DFT-r2SCAN run on ScZrInGa [P4mm] finished: Im ε_inter at ħω = 0.5 eV = 48, Im ε_inter at ħω = 0.75 eV = 34, Im ε_inter at ħω = 1 eV = 26, Im ε_inter at ħω = 1.25 eV = 21, Im ε_inter at ħω = 1.5 eV = 18, Im ε_inter at ħω = 2 eV = 19
DFT-r2SCAN run on W3Ni2N [P4_132] finished: Im ε_inter at ħω = 3 eV = 22, Im ε_inter at ħω = 5 eV = 11